Calculated properties

Formula & Case & Method & Remark & Overall energy barrier, desorption included (largest energy rise from any state to any later state) [eV] \\
\hline
fluorinated monoclinic HfO2(-111), with 18.3 F per nm² & ligand transfer F* + Si(CH3)4 → CH3* + SiF(CH3)3, which hands CH3 to a top Hf atom (originally bonded to 5 F and 3 O), 1.31 nm² cell & rev-vdW-DF2//r²SCAN+rVV10 & r2SCAN+rVV10 missed its lab check on barriers; a higher saddle may lie on the way; other bonds change too; the product has a lower form; the starting site has a lower form; the surface is metastable, as it has a lower form & 1.78 \\